Sr2AuGe (Amm2) (on the lattice of Sr2IrGe) was studied in r2SCAN meta-GGA, where its density of states within about 0.2 eV of the Fermi level equals 0.623 states/eV per atom, its mean Fermi velocity equals 3.768 10⁵ m/s, its Drude plasma energy (mean over directions) equals 3.301 eV and its resistivity times mean free path, ρλ (mean over directions) equals 22.10 10⁻¹⁶ Ω m². Within r2SCAN+D3(BJ), ordered NbTe₀.₅Se₁.₅ (No. 156) is found to have a density of states within about 0.2 eV of the Fermi level of 0.924 states/eV per atom. Within MGGAC, RuIr (No. 129) (in the RuNi lattice) is found to have a density of states within about 0.2 eV of the Fermi level of 0.733 states/eV per atom and a mean Fermi velocity of 7.616 10⁵ m/s. Within r2SCAN meta-GGA, YCoGa₂ (No. 63) is found to have a density of states within about 0.2 eV of the Fermi level of 0.766 states/eV per atom.